Computed values

At the HSE06 hybrid DFT level, a vacancy–B defect pair (V_Ge–B_Ge) in diamond-cubic germanium (Fd-3m, no. 227) (at the measured lattice, charge 0, spin 1/2, about Cs symmetry, nucleus: Ge with 4 Ge at 2.45 to 2.46 Å, 4.09 Å from the atom with the most spin) (remark: sensitive to the k-mesh; rough, as it's sensitive to the k-mesh; the isotropic part lacks core polarization) shows a ⁷³Ge hyperfine principal value A1 (ordered by increasing magnitude) of -11.4 MHz, a germanium-73 hyperfine tensor eigenvalue with the middle absolute value of -11.7 MHz and a largest-magnitude principal value of the ⁷³Ge hyperfine tensor of -17.7 MHz.
According to HSE06 hybrid DFT, a vacancy–B defect pair (V_Si–B_Si) in zinc-blende Si0.5Ge0.5 (an ordered alloy, charge 0, spin 1/2, about Cs symmetry, nucleus: Ge with 3 Si at 2.40 to 2.41 Å, with the most spin) (remark: the isotropic part lacks core polarization) has a ⁷³Ge hyperfine principal value A1 (ordered by increasing magnitude) of -154 MHz, a germanium-73 hyperfine tensor eigenvalue with the middle absolute value of -154 MHz and a largest-magnitude principal value of the ⁷³Ge hyperfine tensor of -213 MHz.